{"formula": "substitutional Mg on the Rh site at the Σ3 (111)[1-10] symmetric tilt grain boundary of CsCl-type RhAl", "case": "one solute per 0.61 nm² of boundary area", "xc": "RPBE", "remark": "not checked against measurements; the fracture surfaces are metastable", "Rice-Wang ΔW_sep per solute, most favorable free-surface site on either side of the fracture (< 0 embrittling) [eV]": -1.33}
{"formula": "ruthenium substituted on an Si site at the coincidence interface of tetragonal WSi2(110) with Si-terminated 3C-polytype SiC(111)", "case": "Γ = 1/0.71 atoms/nm², 4:9 interface supercell, twisted by 0.2°, SiC lattice strained -1.7% and -2.5%", "xc": "r2SCAN meta-GGA", "remark": "this method missed its lab check; an idealized interface, with no sites tried inside the SiC", "free-surface minus interface segregation energy per solute atom (Rice-Wang, negative = embrittling), with the solute on the WSi2 fracture surface [eV]": -0.24, "solute-induced change in the work of separation per unit area, with the solute left on the WSi2 fracture surface [J m-2]": -0.05}
{"formula": "Pd at the [1-10] Σ11 (332) symmetric tilt grain boundary in bcc Mo", "case": "one solute per 0.93 nm² of boundary area", "xc": "RPBE", "remark": "only its sign in r2SCAN was checked against measurements", "Rice-Wang ΔW_sep per solute, most favorable free-surface site on either side of the fracture (< 0 embrittling) [eV]": -0.48}
{"formula": "arsenic at the coincidence-lattice interface of copper (111) with the nitrogen-terminated (111) face of TiN", "case": "Γ = 1/0.66 atoms/nm², 4:3 interface supercell, twisted by 30°, TiN lattice strained -2.4% and -2.4%", "xc": "r2SCAN meta-GGA", "remark": "this method missed its lab check; an idealized interface, with no sites tried inside the TiN", "free-surface minus interface segregation energy per solute atom (Rice-Wang, negative = embrittling), with the solute on the TiN fracture surface [eV]": -1.58, "solute-induced change in the work of separation per unit area, with the solute left on the TiN fracture surface [J m-2]": -0.38}
{"formula": "F at the coincidence interface of Ru(0001) with β-Si3N4(0001)", "case": "one solute atom per 1.58 nm², matched at 25:3 surface cells, rotated by 30°, Si3N4 strained by 2.6% and 2.6%", "xc": "DFT (PBEsol)", "remark": "the same calculation in r2SCAN missed its lab check; an idealized interface, with no sites tried inside the Si3N4; the fracture surfaces are metastable; includes a transfer of charge that parted faces wouldn't have", "free-surface minus interface segregation energy per solute atom (Rice-Wang, negative = embrittling), with the solute on the Si3N4 fracture surface [eV]": -2.62}
{"formula": "sulfur segregated at the Cu(111)∥Mo(110) coincidence interface", "case": "areal solute density 1/1.11 nm⁻², commensurate 10:8 surface cells, θ = 5.3°, ε(Mo) = 0.3%, -1.7%", "xc": "DFT (PBEsol)", "remark": "the same calculation in r2SCAN missed its lab check; an idealized interface, with no sites tried inside the Mo; the conductor would break within itself first", "free-surface minus interface segregation energy per solute atom (Rice-Wang, negative = embrittling), with the solute on the Mo fracture surface [eV]": -3.03}
{"formula": "MnP-type NiSi with P substituted on Si sites at the (111) twin boundary", "case": "one solute per 1.14 nm² of boundary area", "xc": "DFT (PBEsol)", "remark": "not checked against measurements; the cut leaves faces that lie above the crystal's plain ones", "Rice-Wang ΔW_sep per solute, most favorable free-surface site on either side of the fracture (< 0 embrittling) [eV]": -0.34}
{"formula": "Al_Mo substitution at the coincidence-site-lattice interface between tetragonal MoSi2(110) and β-Si3N4(0001)", "case": "Γ = 1/0.53 atoms/nm², 3:1 interface supercell, twisted by 29.9°, Si3N4 lattice strained 3.1% and 2.8%", "xc": "RPBE", "remark": "the same calculation in r2SCAN missed its lab check; an idealized interface, with no sites tried inside the Si3N4; the fracture surfaces are metastable", "free-surface minus interface segregation energy per solute atom (Rice-Wang, negative = embrittling), with the solute on the MoSi2 fracture surface [eV]": 0.11}
{"formula": "Si at the coincidence interface of Ir(111) with β-Si3N4(0001)", "case": "one solute atom per 1.60 nm², matched at 25:3 surface cells, rotated by 30°, Si3N4 strained by 3.2% and 3.2%", "xc": "DFT (PBEsol)", "remark": "the same calculation in r2SCAN missed its lab check; an idealized interface, with no sites tried inside the Si3N4; the fracture surfaces are metastable", "free-surface minus interface segregation energy per solute atom (Rice-Wang, negative = embrittling), with the solute on the Ir fracture surface [eV]": 0.54}
{"formula": "zinc at the coincidence-lattice interface of rhodium (111) with the nitrogen-terminated (0001) face of WC-type TaN", "case": "Γ = 1/1.00 atoms/nm², 16:13 interface supercell, twisted by 13.9°, TaN lattice strained 1.5% and 1.5%", "xc": "r2SCAN meta-GGA", "remark": "this method missed its lab check; an idealized interface, with no sites tried inside the TaN; the host has moments that may be an artifact; the fracture surfaces are metastable", "free-surface minus interface segregation energy per solute atom (Rice-Wang, negative = embrittling), with the solute on the TaN fracture surface [eV]": 0.88, "solute-induced change in the work of separation per unit area, with the solute left on the TaN fracture surface [J m-2]": 0.14}
{"formula": "Ag replacing Cu at the (112)[1-10] STGB in θ-CuAl2", "case": "one solute per 0.83 nm² of boundary area", "xc": "RPBE", "remark": "not checked against measurements; the fracture surfaces are metastable", "Rice-Wang ΔW_sep per solute, most favorable free-surface site on either side of the fracture (< 0 embrittling) [eV]": -0.32}
{"formula": "O interstitial at the coincidence-site interface between Si-terminated CoSi2(111) and N-terminated WC-type TaN(0001)", "case": "Γ = 1/0.86 atoms/nm², 7:12 interface supercell, twisted by 10.9°, TaN lattice strained -2.2% and -2.2%", "xc": "r2SCAN meta-GGA", "remark": "this method missed its lab check; an idealized interface, with no sites tried inside the TaN; a lower structure may exist; the clean interface may be only metastable; the fracture surfaces are metastable; a lower, rearranged form isn't counted; the conductor would break within itself first", "free-surface minus interface segregation energy per solute atom (Rice-Wang, negative = embrittling), with the solute on the TaN fracture surface [eV]": -0.23, "solute-induced change in the work of separation per unit area, with the solute left on the TaN fracture surface [J m-2]": -0.04}
{"formula": "Mn at the coincidence interface of Mo(110) with N-terminated wurtzite AlN(000-1)", "case": "one solute atom per 0.84 nm², matched at 6:5 surface cells, rotated by 19.5°, AlN strained by 1.4% and -0.6%", "xc": "RPBE", "remark": "the same calculation in r2SCAN missed its lab check; an idealized interface, with no sites tried inside the AlN; includes a transfer of charge that parted faces wouldn't have", "free-surface minus interface segregation energy per solute atom (Rice-Wang, negative = embrittling), with the solute on the AlN fracture surface [eV]": -2.07}
{"formula": "C11b MoSi2 with Ru substituted on Si sites at the (103)[010] symmetric tilt grain boundary", "case": "one solute per 0.99 nm² of boundary area", "xc": "r2SCAN meta-GGA", "remark": "not checked against measurements; may not be fully relaxed", "Rice-Wang ΔW_sep per solute, most favorable free-surface site on either side of the fracture (< 0 embrittling) [eV]": -0.27, "change in work of separation per unit area (solute at its most stable site on either fracture surface) [J m-2]": -0.04, "free-surface segregation energy ΔE_seg^FS in MoSi2, relative to the solute on a substitutional bulk site, for the most stable site on either fracture surface (negative = segregation favored) [eV]": -2.65}
{"formula": "W replacing Al at the coincidence heterointerface of RuAl(110) and the Ti-terminated (111) face of TiN", "case": "Γ = 1/1.64 atoms/nm², 13:21 interface supercell, twisted by 11.3°, TiN lattice strained 1.7% and -1.2%", "xc": "RPBE", "remark": "the same calculation in r2SCAN missed its lab check; an idealized interface, with no sites tried inside the TiN; the conductor would break within itself first", "free-surface minus interface segregation energy per solute atom (Rice-Wang, negative = embrittling), with the solute on the RuAl fracture surface [eV]": -0.20}
{"formula": "F solute at the (20-21)[1-210] symmetrical tilt grain boundary in hcp Ru", "case": "one solute per 0.72 nm² of boundary area", "xc": "RPBE", "remark": "only its sign in r2SCAN was checked against measurements", "Rice-Wang ΔW_sep per solute, most favorable free-surface site on either side of the fracture (< 0 embrittling) [eV]": -3.76}
{"formula": "substitutional Sn on the Si site at the Si-terminated CoSi2(111)/β-Si3N4(0001) coincidence interface", "case": "Γ = 1/0.49 atoms/nm², 4:1 interface supercell, twisted by 0°, Si3N4 lattice strained -1.2% and -1.2%", "xc": "r2SCAN meta-GGA", "remark": "this method missed its lab check; an idealized interface, with no sites tried inside the Si3N4; depends on the coverage, as the cell is narrow; the fracture surfaces are metastable", "free-surface minus interface segregation energy per solute atom (Rice-Wang, negative = embrittling), with the solute on the CoSi2 fracture surface [eV]": -1.69, "solute-induced change in the work of separation per unit area, with the solute left on the CoSi2 fracture surface [J m-2]": -0.55}
{"formula": "tin segregated at the W(001)∥TiN(001) coincidence interface", "case": "Γ = 1/0.80 atoms/nm², 8:9 interface supercell, twisted by 45°, TiN lattice strained -0.2% and -0.2%", "xc": "r2SCAN meta-GGA", "remark": "this method missed its lab check; an idealized interface, with no sites tried inside the TiN", "free-surface minus interface segregation energy per solute atom (Rice-Wang, negative = embrittling), with the solute on the TiN fracture surface [eV]": 0.66, "solute-induced change in the work of separation per unit area, with the solute left on the TiN fracture surface [J m-2]": 0.13}
{"formula": "Ni-for-Ir substitution at the Σ5 (310)[001] symmetric tilt grain boundary in IrAl of CsCl type", "case": "one solute per 0.85 nm² of boundary area", "xc": "DFT (PBEsol)", "remark": "not checked against measurements", "Rice-Wang change in work of separation per solute atom, solute left in its as-cleaved position (negative if embrittling) [eV]": -0.02}
{"formula": "Ir at the coincidence interface of Mo(001) with TiN(001)", "case": "one solute atom per 0.79 nm², matched at 8:9 surface cells, rotated by 45°, TiN strained by -0.7% and -0.7%", "xc": "RPBE", "remark": "the same calculation in r2SCAN missed its lab check; an idealized interface, with no sites tried inside the TiN", "free-surface minus interface segregation energy per solute atom (Rice-Wang, negative = embrittling), with the solute on the TiN fracture surface [eV]": 4.69}
{"formula": "Al-on-Si substitution at the tetragonal-MoSi2(110)/Ru(0001) coincidence interface", "case": "areal solute density 1/1.24 nm⁻², commensurate 7:19 surface cells, θ = 4.2°, ε(Ru) = 1.6%, 1.3%", "xc": "DFT (PBEsol)", "remark": "the same calculation in r2SCAN missed its lab check; an idealized interface, with no sites tried inside the Ru; the conductor would break within itself first", "free-surface minus interface segregation energy per solute atom (Rice-Wang, negative = embrittling), with the solute on the MoSi2 fracture surface [eV]": -0.15}
{"formula": "fcc Cu Σ13 (320)[001] symmetric tilt grain boundary containing Sb", "case": "one solute per 0.69 nm² of boundary area", "xc": "RPBE", "remark": "only its sign in r2SCAN was checked against measurements", "Rice-Wang ΔW_sep per solute, most favorable free-surface site on either side of the fracture (< 0 embrittling) [eV]": -1.04}
{"formula": "S substituting for Al at the coincidence interface of IrAl(110) with O-terminated α-quartz SiO2(0001)", "case": "one solute atom per 1.27 nm², matched at 10:6 surface cells, rotated by 0°, SiO2 strained by 1.4% and -0.6%", "xc": "r2SCAN meta-GGA", "remark": "this method missed its lab check; an idealized interface, with no sites tried inside the SiO2; the partner has distorted; the host has moments that may be an artifact; the conductor would break within itself first; the fracture surfaces are metastable; the bare oxygen-rich face may have a lower form", "free-surface minus interface segregation energy per solute atom (Rice-Wang, negative = embrittling), with the solute on the IrAl fracture surface [eV]": -3.05, "solute-induced change in the work of separation per unit area, with the solute left on the IrAl fracture surface [J m-2]": -0.39}
{"formula": "Si-site Sb at the commensurate MoSi2(110)/TaN(0001) heterointerface, with tetragonal MoSi2 and N-terminated TaN of WC type", "case": "Γ = 1/0.71 atoms/nm², 4:9 interface supercell, twisted by 0.1°, TaN lattice strained 2.8% and 2.5%", "xc": "r2SCAN meta-GGA", "remark": "this method missed its lab check; an idealized interface, with no sites tried inside the TaN; the host has moments that may be an artifact; the fracture surfaces are metastable", "free-surface minus interface segregation energy per solute atom (Rice-Wang, negative = embrittling), with the solute on the MoSi2 fracture surface [eV]": -1.70, "solute-induced change in the work of separation per unit area, with the solute left on the MoSi2 fracture surface [J m-2]": -0.38}
{"formula": "C11b WSi2 with Ta substituted on Si sites at the (112)[1-10] symmetric tilt grain boundary", "case": "one solute per 0.82 nm² of boundary area", "xc": "DFT (PBEsol)", "remark": "not checked against measurements", "Rice-Wang change in work of separation per solute atom, solute left in its as-cleaved position (negative if embrittling) [eV]": 0.53}
{"formula": "titanium substituting for aluminum at the coincidence interface of Al3Sc(111) with two graphene layers", "case": "0.87 nm² per solute atom, 3:16 coincidence of surface unit cells, 30° in-plane rotation, strain in graphene of 1.8% and 1.8%", "xc": "rev-vdW-DF2", "remark": "the same calculation in r2SCAN missed its lab check; an idealized interface, with no sites tried inside the graphene", "free-surface minus interface segregation energy per solute atom (Rice-Wang, negative = embrittling), with the solute on the Al3Sc fracture surface [eV]": 0.03}
{"formula": "interstitial F at the coincidence interface of Si-terminated NiSi2(111) with N-terminated TiN(111)", "case": "one solute atom per 0.88 nm², matched at 7:12 surface cells, rotated by 10.9°, TiN strained by -2.8% and -2.8%", "xc": "RPBE", "remark": "the same calculation in r2SCAN missed its lab check; an idealized interface, with no sites tried inside the TiN; the fracture surfaces are metastable; the conductor would break within itself first", "free-surface minus interface segregation energy per solute atom (Rice-Wang, negative = embrittling), with the solute on the NiSi2 fracture surface [eV]": -2.13}
{"formula": "substitutional Mn at a Si site of the coincidence interface joining Si-terminated CoSi2(111) to N-terminated wurtzite AlN(000-1)", "case": "Γ = 1/1.10 atoms/nm², 9:13 interface supercell, twisted by 13.9°, AlN lattice strained 0.7% and 0.7%", "xc": "DFT (PBEsol)", "remark": "the same calculation in r2SCAN missed its lab check; an idealized interface, with no sites tried inside the AlN; the conductor would break within itself first; includes a transfer of charge that parted faces wouldn't have", "free-surface minus interface segregation energy per solute atom (Rice-Wang, negative = embrittling), with the solute on the AlN fracture surface [eV]": -0.91}
{"formula": "Zn at the coincidence interface of Cu(111) with Ta-terminated rock-salt TaN(111)", "case": "one solute atom per 0.72 nm², matched at 13:9 surface cells, rotated by 13.9°, TaN strained by -2.3% and -2.3%", "xc": "RPBE", "remark": "the same calculation in r2SCAN missed its lab check; an idealized interface, with no sites tried inside the TaN; the partner has distorted; the conductor would break within itself first", "free-surface minus interface segregation energy per solute atom (Rice-Wang, negative = embrittling), with the solute on the TaN fracture surface [eV]": -0.25}
{"formula": "W-site Al at the commensurate WSi2(110)/TaN(0001) heterointerface, with tetragonal WSi2 and Ta-terminated TaN of WC type", "case": "Γ = 1/0.71 atoms/nm², 4:9 interface supercell, twisted by 0.2°, TaN lattice strained 3.1% and 2.3%", "xc": "RPBE", "remark": "the same calculation in r2SCAN missed its lab check; an idealized interface, with no sites tried inside the TaN; the conductor would break within itself first", "free-surface minus interface segregation energy per solute atom (Rice-Wang, negative = embrittling), with the solute on the WSi2 fracture surface [eV]": -1.15}
{"formula": "C54 TiSi2 with Zn substituted on Ti sites at the (131) twin boundary", "case": "one solute atom per 0.73 nm², Miller indices for the setting with short a, intermediate b and long c", "xc": "r2SCAN meta-GGA", "remark": "not checked against measurements", "Rice-Wang change in work of separation per solute atom, solute left in its as-cleaved position (negative if embrittling) [eV]": -0.53, "change in work of separation per unit area (solute left in its as-cleaved position) [J m-2]": -0.12, "segregation energy at the free surface without solute redistribution after cleavage, zero at a substitutional site in bulk TiSi2 (negative = segregates) [eV]": -1.20}
{"formula": "interstitial C at the metastable form of the coincidence interface of NiAl(110) with N-terminated wurtzite AlN(000-1)", "case": "Γ = 1/0.93 atoms/nm², 8:11 interface supercell, twisted by 12.4°, AlN lattice strained 3.7% and -2.7%", "xc": "RPBE", "remark": "the same calculation in r2SCAN missed its lab check; an idealized interface, with no sites tried inside the AlN; the clean interface may be only metastable; the fracture surfaces are metastable; the conductor would break within itself first", "free-surface minus interface segregation energy per solute atom (Rice-Wang, negative = embrittling), with the solute on the NiAl fracture surface [eV]": -0.40}